Calculated properties

[DFT-PBEsol] YAlSi2 [P-3m1], neutral Si vacancy (4-fold site), 32-atom cell: density of states within about 0.4 eV of the Fermi level = 0.337 states/eV per atom
[r2SCAN+rVV10] CrNi5 [P-62m], Pd substituting for Ni (next to 3 Cr and 9 Ni), 1 in 30: density of states within about 0.4 eV of the Fermi level = 1.196 states/eV per atom, spin polarisation near the Fermi level = -21.27 %, net spin moment of the cell = 33.55 μB, largest spin moment on one atom = 2.496 μB
[optB88-vdW] HfNbCSn [P-3m1], neutral C vacancy (next to 6 Hf), 32-atom cell: density of states within about 0.4 eV of the Fermi level = 0.461 states/eV per atom
[DFT-HSE06] SrCu2Al3 intermetallic [Cmcm, no. 63], neutral strontium vacancy (V_Sr), 24-atom simulation cell: density of states within about 0.4 eV of the Fermi level = 0.264 states/eV per atom